{"formula": "BiIn2Te4", "sg": "I4/m", "xc": "HSE06", "computed least direct gap [eV]": 1.28}
{"formula": "Na2PtBr6", "sg": "R-3", "xc": "HSE06", "computed least direct gap [eV]": 2.80, "computed band gap with spin-orbit coupling [eV]": 2.52, "computed least direct gap with spin-orbit coupling [eV]": 2.74}
{"formula": "Sr2SeO5", "sg": "I4mm", "xc": "HSE06", "computed least direct gap [eV]": 3.82, "computed band gap with spin-orbit coupling [eV]": 3.82}
{"formula": "Rb2NaScBr6", "sg": "Fm-3m", "xc": "HSE06", "computed least direct gap [eV]": 4.52, "computed band gap with spin-orbit coupling [eV]": 4.41, "computed least direct gap with spin-orbit coupling [eV]": 4.41}
{"formula": "Ba3PbBr4F4", "sg": "P4mm", "xc": "HSE06", "computed least direct gap [eV]": 4.96, "computed band gap with spin-orbit coupling [eV]": 4.23, "computed least direct gap with spin-orbit coupling [eV]": 4.38}
{"formula": "KHf2(PO4)3", "sg": "R-3c", "xc": "HSE06", "computed least direct gap [eV]": 7.06, "computed band gap with spin-orbit coupling [eV]": 7.01, "computed least direct gap with spin-orbit coupling [eV]": 7.04}
{"formula": "CsCO3", "sg": "P2_1/c", "xc": "r2SCAN", "computed least direct gap [eV]": 4.93}
{"formula": "RbBa2SbO5", "sg": "Immm", "xc": "HSE06", "computed least direct gap [eV]": 4.27, "computed band gap with spin-orbit coupling [eV]": 4.22, "computed least direct gap with spin-orbit coupling [eV]": 4.27}
{"formula": "Ga3O3(AsO4)", "sg": "R3m", "xc": "HSE06", "computed least direct gap [eV]": 4.73, "computed band gap with spin-orbit coupling [eV]": 4.64}
{"formula": "CaHgF5", "sg": "C2/c", "xc": "HSE06", "computed least direct gap [eV]": 1.37, "computed band gap with spin-orbit coupling [eV]": 1.35}
{"formula": "K2PaMoO6", "sg": "I4/mmm", "xc": "r2SCAN", "computed least direct gap [eV]": 0.30, "computed band gap with spin-orbit coupling [eV]": 0.29}
{"formula": "RbEuP4O12", "sg": "P2_1/c", "xc": "HSE06", "computed least direct gap [eV]": 3.72}
{"formula": "IrI4 (iridium tetraiodide)", "sg": "C2/m", "xc": "HSE06", "computed least direct gap [eV]": 2.36, "computed band gap with spin-orbit coupling [eV]": 2.05, "computed least direct gap with spin-orbit coupling [eV]": 2.24}
{"formula": "CsTiSe2S", "sg": "P-1", "xc": "r2SCAN+rVV10", "computed least direct gap [eV]": 1.12}
{"formula": "Rb2Si2S5", "sg": "C2/c", "xc": "HSE06", "computed least direct gap [eV]": 4.38, "computed band gap with spin-orbit coupling [eV]": 4.38}
{"formula": "GeAs4Te7", "sg": "P-3m1", "xc": "HSE06", "computed least direct gap [eV]": 0.62, "computed band gap with spin-orbit coupling [eV]": 0.28, "computed least direct gap with spin-orbit coupling [eV]": 0.40}
{"formula": "RbCuPu2Se4", "sg": "Cmcm", "xc": "HSE06", "computed least direct gap [eV]": 1.39}
{"formula": "NaBa3NpO6", "sg": "R-3c", "xc": "HSE06", "computed least direct gap [eV]": 3.09}
{"formula": "Bi2RhS4Cl", "sg": "C2/m", "xc": "r2SCAN+rVV10", "computed least direct gap [eV]": 1.10, "computed band gap with spin-orbit coupling [eV]": 0.59}
{"formula": "Pb2YbSbO6", "sg": "C2/m", "xc": "HSE06", "computed least direct gap [eV]": 3.54}
{"formula": "K2AgPu3O12", "sg": "C2/m", "xc": "r2SCAN", "computed least direct gap [eV]": 0.85, "computed band gap with spin-orbit coupling [eV]": 0.70}
{"formula": "DySI", "sg": "Pmmn", "xc": "r2SCAN+rVV10", "remark": "4f levels left out", "computed least direct gap [eV]": 2.93, "computed band gap with spin-orbit coupling [eV]": 2.75, "computed least direct gap with spin-orbit coupling [eV]": 2.75}
{"formula": "BaPd2O3", "sg": "I4_1/amd", "xc": "HSE06", "computed least direct gap [eV]": 3.02, "computed band gap with spin-orbit coupling [eV]": 2.76}
{"formula": "BaCuScTe3", "sg": "P2_1/m", "xc": "HSE06", "computed least direct gap [eV]": 0.80, "computed band gap with spin-orbit coupling [eV]": 0.64, "computed least direct gap with spin-orbit coupling [eV]": 0.64}
{"formula": "Na2UF6", "sg": "P-3", "xc": "HSE06", "computed least direct gap [eV]": 3.71}
{"formula": "Li2AgUCl8", "sg": "P-1", "xc": "HSE06", "computed least direct gap [eV]": 2.19}
{"formula": "C10H12CuN4O6S2", "sg": "P-1", "xc": "r2SCAN+rVV10", "computed least direct gap [eV]": 1.19}
{"formula": "FrIn3Br8", "sg": "P-3m1", "xc": "r2SCAN+rVV10", "computed least direct gap [eV]": 2.53, "computed band gap with spin-orbit coupling [eV]": 2.22, "computed least direct gap with spin-orbit coupling [eV]": 2.47}
{"formula": "KCuPaS3", "sg": "Cmcm", "xc": "r2SCAN", "computed least direct gap [eV]": 0.74, "computed band gap with spin-orbit coupling [eV]": 0.58}
{"formula": "Zn2SnSe4", "sg": "I-42m", "xc": "HSE06", "computed least direct gap [eV]": 1.95, "computed band gap with spin-orbit coupling [eV]": 1.83, "computed least direct gap with spin-orbit coupling [eV]": 1.83}
{"formula": "Li6SeBr2Cl2", "sg": "C2/m", "xc": "r2SCAN", "computed least direct gap [eV]": 4.26}
{"formula": "C18H13BrO2S", "sg": "P2_1", "xc": "HSE06", "computed least direct gap [eV]": 2.75, "computed band gap with spin-orbit coupling [eV]": 2.71}